| Compound | Space group | Case | Theory | Remark | Result |
|---|---|---|---|---|---|
| GaN | - | iron-lithium pair (Fe_Ga–Liᵢ), charge 0, spin 2, about Cs symmetry, nucleus: Ga with 4 N at 1.92 to 2.00 Å and 1 Li at 2.36 Å, 3.39 Å from the atom with the most spin, mean of 2 alike | HSE06 | - | ⁶⁹Ga quadrupolar coupling constant CQ 17.8 MHz; quadrupolar asymmetry parameter ηQ 0.21; Voronoi spin population of the atom 0.004 electrons; s contribution to the site's PAW-sphere spin magnetisation 0.001 electrons; p contribution to the site's PAW-sphere spin magnetisation 0.001 electrons; d contribution to the site's PAW-sphere spin magnetisation 0.002 electrons |
| MgO | - | gallium-titanium pair (Ga_Mg–Ti_Mg), charge 0, spin 1/2, about C2v symmetry, nucleus: Ga with 4 O at 2.08 to 2.24 Å, part of the defect, 2.62 Å from the atom with the most spin | HSE06 | this charge is never the stable one | ⁶⁹Ga quadrupolar coupling constant CQ -34.7 MHz; quadrupolar asymmetry parameter ηQ 0.06; Voronoi spin population of the atom -0.055 electrons; s contribution to the site's PAW-sphere spin magnetisation -0.075 electrons; p contribution to the site's PAW-sphere spin magnetisation 0.002 electrons; d contribution to the site's PAW-sphere spin magnetisation 0.004 electrons |
| β-Ga₂O₃ | C2/m | calcium-indium pair (Ca_Ga–In_Ga), charge 0, spin 1/2, on the Ga site with 6 O at a mean 2.00 Å and the Ga site with 6 O at a mean 2.00 Å, about C1 symmetry, nucleus: Ga with 6 O at 1.94 to 2.08 Å, 4.39 Å from the atom with the most spin | r²SCAN on HSE06 geometries | - | ⁶⁹Ga quadrupolar coupling constant CQ 11.3 MHz; Voronoi spin population of the atom 0.000 electrons |
| rutile GeO₂ | - | gallium-silicon pair (Ga_Ge–Si_Ge), charge +1, spin 1, about Cs symmetry, nucleus: Ga with 6 O at 1.87 to 2.10 Å, part of the defect, 2.1 Å from the atom with the most spin | r²SCAN on HSE06 geometries | - | ⁶⁹Ga quadrupolar coupling constant CQ 23.0 MHz; Voronoi spin population of the atom -0.011 electrons |
| AlN | - | gallium-oxygen pair (Ga_Al–O_N), charge 0, spin 1/2, about Cs symmetry, nucleus: Ga with 3 N at 1.96 to 1.97 Å, part of the defect and with the most spin | DD-PBE0 on HSE06 geometries | this charge is never the stable one | ⁶⁹Ga quadrupolar coupling constant CQ 17.2 MHz; Voronoi spin population of the atom 0.388 electrons |
| alpha-Al₂O₃ | R3̄c | gallium-yttrium pair (Ga_Al–Y_Al), charge +1, spin 1/2, about C1 symmetry, nucleus: Ga with 5 O at 1.84 to 2.10 Å, part of the defect, 2.44 Å from the atom with the most spin | PBEsol on HSE06 geometries | - | ⁶⁹Ga quadrupolar coupling constant CQ 25.0 MHz; Voronoi spin population of the atom 0.000 electrons |